Simulation summary

Q: What does ωB97M-V/SMD//B3LYP-D4 with no outer waters give for the aqueous half-reaction [MoO(OH)4]⁻ + H2O + H⁺ + e⁻ ⇌ [Mo(OH)5(H2O)]⁻ (remark: this method missed its lab check; the method's mean absolute error on like measurements is 0.49 V)?
A: The standard reduction potential vs SHE is -0.77 V.

Task: estimate the PBE0-D3(BJ)/SMD//B3LYP-D4 with 12 explicit outer waters result for the aqueous half-reaction [VF(H2O)5]²⁺ + e⁻ ⇌ [VF(H2O)5]⁺ (remark: the method's mean absolute error on like measurements is 0.19 V).
Answer: standard reduction potential vs SHE -0.26 V

Task: estimate the r²SCAN-D4/SMD//B3LYP-D4 with 12 explicit outer waters result for the aqueous half-reaction [Fe(C2H6O7P2)(H2O)5]⁺ + e⁻ ⇌ [Fe(C2H6O7P2)(H2O)4] + H2O (ligand, in any protonation state: 1-hydroxyethane-1,1-diphosphonate) (remark: the method's mean absolute error on like measurements is 0.30 V).
Answer: standard reduction potential vs SHE 0.32 V

Q: What does ωB97M-V/SMD//B3LYP-D4 with 12 explicit outer waters give for the aqueous half-reaction [MoF4(H2O)2] + e⁻ ⇌ [MoF4(H2O)2]⁻ (remark: the method's mean absolute error on like measurements is 0.19 V)?
A: The standard reduction potential vs SHE is -0.03 V.

Q: What does ωB97M-V/C-PCM//B3LYP-D4 with no outer waters and a literature proton hydration energy give for the aqueous half-reaction [Ru(NH3)(H2O)5]³⁺ + e⁻ ⇌ [Ru(NH3)(H2O)5]²⁺ (remark: the same calculation in ωB97M-V/SMD missed its lab check)?
A: The standard reduction potential vs SHE is 1.55 V.

Task: estimate the ωB97M-V/SMD//B3LYP-D4 with no outer waters and a literature proton hydration energy result for the aqueous half-reaction [Cu(H2O)6]²⁺ + e⁻ ⇌ [Cu(H2O)4]⁺ + 2 H2O (remark: this method missed its lab check; the method's mean absolute error on like measurements is 0.49 V).
Answer: standard reduction potential vs SHE 0.74 V

Q: What does ωB97M-V/C-PCM//B3LYP-D4 with no outer waters give for the one-electron reduction of [WO(OH)2(H2O)3]⁺ to [W(OH)3(H2O)3]⁺ with uptake of one H⁺ in water (remark: the same calculation in ωB97M-V/SMD missed its lab check)?
A: The standard reduction potential vs SHE is -0.53 V.

Q: What does LC-ωPBE-D3(BJ)/SMD//B3LYP-D4 with no outer waters and a literature proton hydration energy give for the aqueous half-reaction [Co(C5H7O2)(H2O)4]²⁺ + e⁻ ⇌ [Co(C5H7O2)(H2O)4]⁺ (ligand, in any protonation state: acetylacetonate) (remark: the same calculation in ωB97M-V/SMD missed its lab check; the method's mean absolute error on like measurements is 0.44 V; a ligand is largely a radical, so the oxidation state is only formal)?
A: The standard reduction potential vs SHE is 1.39 V.

Q: What does r²SCAN-D4/SMD//B3LYP-D4 with no outer waters and a literature proton hydration energy give for the aqueous half-reaction [VOF4(H2O)]⁻ + e⁻ ⇌ [VOF4]²⁻ + H2O (remark: the same calculation in ωB97M-V/SMD missed its lab check; the method's mean absolute error on like measurements is 0.26 V)?
A: The standard reduction potential vs SHE is -0.11 V.

Q: What does LC-ωPBE-D3(BJ)/SMD//B3LYP-D4 with no outer waters and a literature proton hydration energy give for the aqueous half-reaction [Ru(NH3)4(H2O)2]³⁺ + e⁻ ⇌ [Ru(NH3)4(H2O)2]²⁺ (remark: the same calculation in ωB97M-V/SMD missed its lab check; the method's mean absolute error on like measurements is 0.44 V)?
A: The standard reduction potential vs SHE is 0.26 V.

Task: estimate the r²SCAN-D4/SMD//B3LYP-D4 with no outer waters and a literature proton hydration energy result for the aqueous half-reaction [Fe(NO3)(H2O)5]²⁺ + e⁻ ⇌ [Fe(NO3)(H2O)5]⁺ (ligand, in any protonation state: nitrate) (remark: the same calculation in ωB97M-V/SMD missed its lab check; the method's mean absolute error on like measurements is 0.26 V).
Answer: standard reduction potential vs SHE 0.90 V

Q: What does ωB97M-V/SMD//B3LYP-D4 with no outer waters give for the aqueous half-reaction [MoO3(OH)]⁻ + H2O + H⁺ + e⁻ ⇌ [MoO(OH)4]⁻ (remark: this method missed its lab check; the method's mean absolute error on like measurements is 0.49 V)?
A: The standard reduction potential vs SHE is -0.05 V.

Q: What does PBE0-D3(BJ)/SMD//B3LYP-D4 with 12 explicit outer waters give for the aqueous half-reaction [Cu(C2H6O7P2)(H2O)3] + e⁻ ⇌ [Cu(C2H6O7P2)(H2O)2]⁻ + H2O (ligand, in any protonation state: 1-hydroxyethane-1,1-diphosphonate) (remark: the method's mean absolute error on like measurements is 0.19 V)?
A: The standard reduction potential vs SHE is 0.20 V.

Task: estimate the PBE0-D3(BJ)/SMD//B3LYP-D4 with no outer waters and a literature proton hydration energy result for the aqueous half-reaction [MnF3(H2O)3] + e⁻ ⇌ [MnF3(H2O)3]⁻ (remark: the same calculation in ωB97M-V/SMD missed its lab check; the method's mean absolute error on like measurements is 0.38 V).
Answer: standard reduction potential vs SHE 0.08 V

Task: estimate the PBE0-D3(BJ)/SMD//B3LYP-D4 with no outer waters and a literature proton hydration energy result for the aqueous half-reaction [RuO2(H2O)4]²⁺ + 2 e⁻ ⇌ [Ru(OH)4(H2O)2] (remark: the same calculation in ωB97M-V/SMD missed its lab check; the method's mean absolute error on like measurements is 0.38 V).
Answer: standard reduction potential vs SHE 1.51 V

Task: estimate the PBE0-D3(BJ)/SMD//B3LYP-D4 with no outer waters result for the aqueous half-reaction [SnF2(OH)2(H2O)2] + 2 H⁺ + 2 e⁻ ⇌ [SnF2(H2O)] + 3 H2O (remark: the same calculation in ωB97M-V/SMD missed its lab check; the method's mean absolute error on like measurements is 0.38 V).
Answer: standard reduction potential vs SHE 0.46 V